AlGa2In3Sb6 (P2, No. 3), neutral O interstitial defect, 24-atom host supercell, chemical potentials taken from the elemental phases by TM (remark: doubtful: it includes the strain energy of another functional's geometry) → E_f -2.3 eV
Ge3Si2Sn3 (Pmm2, No. 25), C dopant on a Si site (next to 2 Ge and 2 Sn), on 1 of 8 sublattice sites by HSE06 (remark: doubtful: the cell isn't fully relaxed) → computed E_gap (HOMO-LUMO) 0.090 eV
RuRh2Pt (I4/mmm), (100) surface, 3.8 Å film by HSE06 → computed electronic band gap 0.0 eV
Ca2Pd3Sc (110) surface (P4/mmm, No. 123), 9.5 Å thick film by r2SCAN → γ_surf 0.9 J/m^2
Ca12O4Si3Sn (Im-3m, No. 229) by PBEsol → bulk modulus B 64 GPa
Ti6Al2C (Fm-3m) by PBEsol → C44 73.52 GPa, maximum spin magnetic moment on a single atom 0.177 μB, Poisson's ratio (Voigt–Reuss–Hill average) 0.371
Ga6Se5Te (P3m1, No. 156), Fe dopant on a Ga site (site 1 of 6), on 1 of 18 sublattice sites by TM (remark: doubtful: the moment doesn't fit the electron count, so bands are partly filled on this k-mesh) → computed maximum gap around the Fermi energy 0.358 eV, computed E_gap (HOMO-LUMO) 0.000 eV
HfSn3SSe7 (P3m1), Te substituting for Se (site 4 of 7), 1 in 21 by LDA (remark: doubtful: it includes the strain energy of another functional's geometry) → energy of substitution 0.6 eV
Zr5Ti3N8 (Cmm2), neutral N vacancy (site 2 of 4), 32-atom cell, from the pure elements by HSE06 (remark: doubtful: it includes the strain energy of another functional's geometry) → E_f 2.8 eV
As7Cu6PbPt2Sr4 (Cm, No. 8), mid pair by HSE12s (remark: doubtful: it includes the strain energy of another functional's geometry) → pair interaction energy E_int (negative values indicate attraction) 0.094 eV
CuAl2-type NiTa2 (I4/mcm, No. 140), Bi dopant on a Ta site, on 1 of 16 sublattice sites by optB88-vdW → density of states within about 0.4 eV of the Fermi energy 0.910 states/eV per atom
Ta2Mo2S5Se3 (P3m1), Nb substituting for Ta (next to 3 S and 3 Se), 1 in 6 by r2SCAN+D3(BJ) → density of states within about 0.4 eV of the Fermi energy 0.357 states/eV per atom
In3P2Sb (I-4m2, No. 119) by evGW0@r2SCAN → computed electronic band gap 0.5 eV
Al5GaN4P2 (Cm, No. 8), neutral Al antisite on the P site (site 2 of 2), cell size N_atoms = 24 by DD-r2SCANH (remark: doubtful) → net spin magnetization integrated over the cell 0.500 μB, maximum spin magnetic moment on a single atom 0.096 μB
V5Mo4Rh (P4/mmm), (101) surface, 8.9 Å film by r2SCAN+SOC → γ_surf 3.1 J/m^2
HfN4O6Ti5 (Cm, No. 8) by optPBE-vdW → computed maximum gap around the Fermi energy 1.718 eV, computed E_gap (HOMO-LUMO) 1.718 eV
La3AlO6 (Cmc21), P substituting for O (site 3 of 4), 1 in 24 by r2SCAN → energy of substitution 6.6 eV
AlFe (010) surface (Imma, No. 74), 8.0 Å thick film by PBEsol → γ_surf 2.3 J/m^2
BCaNPd (P4/nmm, No. 129) by HSE06 → computed electronic band gap 0.0 eV
Ni3P, (001) film, about 10 Å thick, with Pt for the outermost Ni by r2SCAN → computed electronic band gap 0.0 eV
IrPt2Al3 (I4/mmm), neutral Al vacancy (next to 4 Al, 2 Ir and 6 Pt), 24-atom cell by PBEsol → density of states within about 0.4 eV of the Fermi energy 0.225 states/eV per atom
Co3Ga2Mn (010) surface (Cmmm, No. 65), 11.9 Å thick film by PBEsol → density of states within about 0.2 eV of the Fermi energy 0.661 states/eV per atom, spin polarization ratio near the Fermi energy 30.64 %, maximum spin magnetic moment on a single atom 2.614 μB
PdSn (10-10) surface (P63/mmc, No. 194), 10.6 Å thick film by r2SCAN+rVV10 → density of states within about 0.2 eV of the Fermi energy 0.464 states/eV per atom
PtSrZn (P4/nmm, No. 129), neutral Sr monovacancy, 24-atom host supercell, chemical potentials taken from the elemental phases by r2SCAN+SOC → E_f 2.9 eV
Ir2LaScTi (I-4m2, No. 119) by r2SCAN+D3(BJ)-ATM → density of states within about 0.2 eV of the Fermi energy 0.894 states/eV per atom
CoNbP (010) surface (Pnma, No. 62), 7.1 Å thick film by PBEsol → γ_surf 2.9 J/m^2
Bi2BrI3La2O4 (I4mm, No. 107) by rev-vdW-DF2 → average volume per atom 25 Å^3/atom
AgLa2OP2 (C2/m, No. 12) by r2SCAN → computed minimum direct energy gap 0.412 eV
clinoenstatite-type GeMgO3, Mo dopant on a Mg site (site 2 of 2), x_Mo = 12.5% by r2SCAN (remark: doubtful: the moment doesn't fit the electron count, so bands are partly filled on this k-mesh) → net spin magnetization integrated over the cell 2.963 μB, maximum spin magnetic moment on a single atom 1.944 μB
Al2As3In2N (Amm2, No. 38), neutral Al antisite on the As site (site 1 of 2), cell size N_atoms = 32 by r2SCAN+SOC → density of states within about 0.4 eV of the Fermi energy 0.148 states/eV per atom
GeS2 (010) surface (Fdd2, No. 43), 9.4 Å thick film by PBEsol → E_vac − E_VBM 6.2 eV
Al3As4Ga4Sb3 (P1, No. 1), Sn dopant on an As site (site 3 of 4), on 1 of 8 sublattice sites by r2SCAN → a-axis length 4.143 Å, lattice parameter b 9.417 Å, lattice constant c 10.28 Å, average distance from the impurity site to the 4 nearest atoms 2.611 Å, volumetric strain based on volume per atom 1.796 %